When the Ni3Ga2As (211) surface (Pmn21) (treated as non-magnetic) is calculated with DFT-r2SCAN, the specific surface energy is 1.46 J m-2.